{"compound": "AlGaBaSeS3", "space_group": "Aem2", "method": "PET-OMAD-S+D3(BJ) (machine-learned potential)", "formation enthalpy [eV per atom]": -1.37}
{"compound": "Cu2Al2Se2TeS", "space_group": "P1", "method": "HSE06", "hole effective mass mh* harmonically averaged over directions [m_e]": 0.420}
{"compound": "Pt7SbS8", "space_group": "P1", "system": "widely separated impurity pair", "method": "r2SCAN", "theoretical energy gap between occupied and unoccupied states [eV]": 0.000}
{"compound": "intermetallic RuRh3", "system": "(100)-oriented film, thickness of about 8 Å, with substitution of the outermost Ru by Os", "method": "HSE06", "electron work function [eV]": 5.34}
{"compound": "intermetallic LaPt2Ga", "space_group": "Pnma", "system": "Pt-site Pd (PdPt) (5-fold site), 1 out of 16", "method": "BEEF-vdW", "density of electronic states g(E) within roughly 0.4 eV on either side of the Fermi level [states/eV per atom]": 0.523}
{"compound": "chromium gallium selenide (CrGaSe3)", "space_group": "Cmc21", "system": "2D slab, 2 ML", "method": "r²SCAN+rVV10", "VBM depth below vacuum [eV]": 5.92}
{"compound": "IrSbAs(110) surface", "space_group": "P21/c", "system": "film thickness 8.5 Å", "method": "r2SCAN", "electron work function [eV]": 4.66}
{"compound": "silver zinc indium selenide (AgZnInSe3)", "space_group": "Cm", "system": "(010) slab, film thickness 8.3 Å", "method": "sX-LDA", "VBM depth below vacuum [eV]": 6.37}
{"compound": "GaIn3N2As2", "space_group": "Amm2", "system": "Ga-site Cd (CdGa), 1 out of 4", "method": "r²SCAN+SOC", "density of electronic states g(E) within roughly 0.4 eV on either side of the Fermi level [states/eV per atom]": 0.181}
{"compound": "tin hafnium sulfide (SnHfS3)", "space_group": "Pnma", "method": "r2SCAN", "formation enthalpy [eV per atom]": -1.31}
{"compound": "intermetallic Mg5Ni(110) surface", "space_group": "P4/mmm", "system": "film thickness 4.4 Å", "method": "optB88-vdW", "electron work function [eV]": 3.57}
{"compound": "barium bismuth tantalum oxide (Ba2BiTaO6)", "space_group": "R-3", "system": "Ba-site Sr (SrBa), 1 out of 8", "method": "HSE06", "remark": "doubtful: it includes the strain energy of another functional's geometry", "ΔE_sub [eV]": 0.10}
{"compound": "AgTeCl3F3", "space_group": "Fmm2", "method": "PBEsol", "formation enthalpy [eV per atom]": -1.15}
{"compound": "uranium vanadium oxide (UV2O6)", "space_group": "P-31m", "system": "neutral O vacancy (Vac(O)), periodic cell with 27 atoms", "method": "HSE06", "remark": "doubtful", "density of electronic states g(E) within roughly 0.4 eV on either side of the Fermi level [states/eV per atom]": 0.031, "spin polarisation near the Fermi level [%]": 100}
{"compound": "iron cobalt silicide (Fe2Co5Si)", "space_group": "Pbam", "system": "neutral Si antisite on the Fe site (SiFe), 32-atom cell, μi = μi(pure element)", "method": "PET-OMat-S (machine-learned potential)", "E_form [eV]": -1.20}
{"compound": "CaKClBr2(110) surface", "space_group": "Cmcm", "system": "film thickness 12.1 Å", "method": "r²SCAN+D3(BJ)-ATM", "EA [eV]": 1.96}
{"compound": "Y2SSe2(010) surface", "space_group": "Immm", "system": "film thickness 8.4 Å", "method": "PBEsol", "theoretical smallest valence-to-conduction band gap at the same k-point [eV]": 1.227}
{"compound": "intermetallic Sr2Ag4ZnAl3", "space_group": "P-4m2", "system": "Al-site Ge (GeAl) (4-fold site), 1 out of 12", "method": "PBEsol", "ΔE_sub [eV]": -0.25}
{"compound": "Cu3AsS4", "space_group": "P-43m", "system": "Sn substituting for S, 1 in 16", "method": "r2SCAN", "unit-cell parameter a [Å]": 5.314, "⟨d⟩ from the doped site to its 4 NNs [Å]": 2.683, "ΔV/V (per-atom volumes) [%]": 3.224}
{"compound": "zirconium molybdenum oxide (ZrMoO4)", "space_group": "I41/amd", "system": "(110) slab, film thickness 7.0 Å", "method": "PBEsol", "remark": "doubtful: two programs disagree under PBEsol", "E_surf [J/m²]": 1.35}
{"compound": "β-HgS", "space_group": "F-43m", "system": "Hg-site Pb (PbHg), with 3.7% lead", "method": "PBEsol", "theoretical energy gap between occupied and unoccupied states [eV]": 0.000}
{"compound": "MnCu2Ga", "space_group": "Fm-3m", "system": "(110) surface, 4.1 Å film", "method": "PBEsol", "E_surf [J/m²]": 1.55}
{"compound": "BaAg2SnTeS2Se", "space_group": "P1", "method": "MACE-MPA-0 (machine-learned potential)", "remark": "doubtful: the cell and its end members may not have kept one structure", "ΔH_mix relative to BaAg2SnS3Se (P1) and BaAg2SnTe3Se (P1) [meV atom⁻¹]": 9.030}
{"compound": "intermetallic Ru2FeAl", "space_group": "P4/mmm", "method": "PBEsol", "density of electronic states g(E) within roughly 0.4 eV on either side of the Fermi level [states/eV per atom]": 0.711, "spin polarisation near the Fermi level [%]": -1.18, "largest on-site spin moment [μ_B]": 2.514}